{"compound": "interstitial O in amorphous In-Ga-Zn oxide (In:Ga:Zn = 2:3:1)", "system": "charge -2, as an oxide ion, with O bonded to Ga at 1.88 Å, Ga at 1.93 Å, In at 2.29 Å, In at 2.44 Å", "method": "r2SCAN", "remark": "a learned potential made the glass", "largest harmonic vibrational wavenumber with only the defect atoms free to move [cm⁻¹]": 600, "net charge on that O (Bader partitioning) [e]": -1.33}
{"compound": "F-doped amorphous Ga-Zn-O (one F_O, Ga:Zn = 5:1)", "system": "charge +1, as a fluoride ion, with F bonded to Ga at 1.90 Å, Ga at 1.95 Å, Zn at 2.44 Å", "method": "r2SCAN", "remark": "a learned potential made the glass", "largest harmonic vibrational wavenumber with only the defect atoms free to move [cm⁻¹]": 498, "net charge on that F (Bader partitioning) [e]": -0.80}
{"compound": "Cl_i defect in amorphous In-Ga-Zn oxide, cation ratio In:Ga:Zn = 1:3:2", "system": "charge -1, as a chloride ion, with Cl bonded to Zn at 2.35 Å, In at 2.54 Å, In at 2.67 Å", "method": "r2SCAN", "remark": "a learned potential made the glass", "largest harmonic vibrational wavenumber with only the defect atoms free to move [cm⁻¹]": 293, "net charge on that Cl (Bader partitioning) [e]": -0.66}
{"compound": "F_i defect in amorphous In-Ga-Zn oxide, cation ratio In:Ga:Zn = 5:1:3", "system": "total charge -1, fluoride configuration, first shell of F: Zn/In/In at 2.02/2.33/2.38 Å", "method": "r2SCAN", "remark": "a learned potential made the glass", "largest harmonic vibrational wavenumber with only the defect atoms free to move [cm⁻¹]": 367, "net charge on that F (Bader partitioning) [e]": -0.81}
{"compound": "Cl on O's site in amorphous In-Ga-Zn oxide (In:Ga:Zn = 1:1:2)", "system": "charge +1, as a chloride ion, with Cl bonded to In at 2.51 Å, In at 2.57 Å", "method": "r2SCAN", "remark": "a learned potential made the glass", "largest harmonic vibrational wavenumber with only the defect atoms free to move [cm⁻¹]": 264, "net charge on that Cl (Bader partitioning) [e]": -0.63}
{"compound": "F on O's site in amorphous In-Ga-Zn oxide (In:Ga:Zn = 2:1:1)", "system": "charge +1, as a fluoride ion, with F bonded to In at 2.14 Å, In at 2.25 Å", "method": "r2SCAN", "remark": "a learned potential made the glass", "largest harmonic vibrational wavenumber with only the defect atoms free to move [cm⁻¹]": 351, "net charge on that F (Bader partitioning) [e]": -0.79}
{"compound": "one added water molecule (whole or as two hydroxyls) in amorphous In-Ga oxide (In:Ga = 1:1)", "system": "charge 0, as two hydroxyls, with O bonded to In at 2.16 Å, In at 2.31 Å, In at 2.50 Å, and O bonded to Ga at 1.95 Å, In at 2.35 Å, In at 2.38 Å", "method": "r2SCAN", "remark": "a learned potential made the glass", "largest harmonic vibrational wavenumber with only the defect atoms free to move [cm⁻¹]": 3740, "average Bader effective charge of the O in question [e]": -1.28}
{"compound": "one added water molecule (whole or as two hydroxyls) in amorphous Ga-Zn oxide (Ga:Zn = 1:5)", "system": "charge 0, as two hydroxyls, with O bonded to Zn at 2.02 Å, Zn at 2.03 Å, Zn at 2.22 Å, and O bonded to Zn at 1.99 Å, Zn at 2.03 Å, Zn at 2.08 Å", "method": "r2SCAN", "remark": "a learned potential made the glass", "largest harmonic vibrational wavenumber with only the defect atoms free to move [cm⁻¹]": 3194, "average Bader effective charge of the O in question [e]": -1.29}